Hf2La2O5Se2 in I4/mmm by revTPSS -> hole effective mass (harmonic mean over directions) 0.555 m0
C18H12F4 in P-1, under uniaxial strain of -2% in the [010] direction by r²SCAN+D3(BJ) (remark: doubtful) -> hole effective mass (harmonic mean over directions) 0.660 m0
GaAl4As4Sb in Imm2, +1.5% biaxial strain in the (001) plane by r2SCAN -> hole effective mass (harmonic mean over directions) 0.244 m0, strain energy 3.638 meV atom⁻¹, average of the two in-plane principal stresses (tension taken as positive) 1.617 GPa
GeSb2Te4, sheet, uniaxial strain ε_xx = +2%, x ∥ shortest lattice vector by PBEsol (remark: doubtful: the gap is so narrow that the bands may be inverted) -> hole effective mass (harmonic mean over directions) 0.220 m0
Ba3MoO6 in C2/m by LDA -> hole effective mass (harmonic mean over directions) 1.832 m0
Mg3O8Si2Sn in C2/m, under biaxial strain of +2% in the (100) plane by r2SCAN -> hole effective mass (harmonic mean over directions) 2.427 m0, strain energy 5.689 meV atom⁻¹, average of the two in-plane principal stresses (tension taken as positive) 3.927 GPa
NaGeSb in P63mc by r2SCAN (remark: doubtful: the gap is so narrow that the bands may be inverted) -> hole effective mass (harmonic mean over directions) 0.298 m0
ilmenite-type O3SiZn, under biaxial strain of -1% in the (10-10) plane by PBEsol (remark: doubtful) -> hole effective mass (harmonic mean over directions) 1.978 m0
wolframite-type GaO4Ta, under biaxial strain of +1% in the (001) plane by PBEsol (remark: doubtful) -> hole effective mass (harmonic mean over directions) 2.144 m0
Zn4O3S in I-42m, +1.6% uniaxial strain along [110], other dimensions held by PBEsol -> hole effective mass (harmonic mean over directions) 0.347 m0, strain energy 1.837 meV atom⁻¹, uniaxial stress (+ tensile, − compressive) 2.969 GPa
H3PO4 in Cm, at 1 GPa by mTASK (remark: doubtful) -> hole effective mass (harmonic mean over directions) 3.532 m0
O5Sc2Sr2 in P4/mmm, under uniaxial strain of -3% in the [100] direction by SCAN+rVV10 (remark: doubtful) -> hole effective mass (harmonic mean over directions) 1.169 m0
C14H8S6 in P21/c, at 2 GPa by r²SCAN+D3(BJ) -> hole effective mass (harmonic mean over directions) 1.838 m0
Al2B2InPSb4 in Imm2, in the InAl2B2Sb4As lattice by vdW-DF-C09 -> hole effective mass (harmonic mean over directions) 0.155 m0
C10O10Re2 in C2/c by r²SCAN+rVV10 (remark: doubtful) -> hole effective mass (harmonic mean over directions) 4.002 m0
N2O in Pnma, at 2 gigapascals by r²SCAN+D3(BJ) (remark: doubtful) -> hole effective mass (harmonic mean over directions) 3.192 m0